compound & case & theory & remark & isotropic hyperfine constant a(²⁵Mg) [MHz] & anisotropic ²⁵Mg hyperfine coupling constant b (A∥ = a + 2b) [MHz] \\
\hline
magnesium monoxide & Ga–B complex ($\mathrm{Ga_{Mg}}$–$\mathrm{B_{Mg}}$), charge +1, spin 1/2, about Cs symmetry, nucleus: Mg with 6 O at 2.04 to 2.12 Å and 1 B at 2.53 Å, 2.53 Å from the atom with the most spin & DD-PBE0 on HSE06 geometries & this charge is never the stable one; the isotropic part lacks core polarization & -3.29 & -0.15 \\